* Co6Cu (C2/m): MEAM (force field) (remark: without LO-TO splitting) maximum zone-center phonon frequency (no LO-TO splitting) 278 cm⁻¹